First-principles data

With PET-MAD-S 1.6 (machine-learned potential), we obtain for pyrite-type NiS2 in Pa-3 (-1% biaxial strain in the (001) plane) an E(ε) − E(0) of 0.841 meV atom⁻¹ and an average in-plane stress (σ_xx + σ_yy)/2 (tensile > 0) of -0.806 GPa.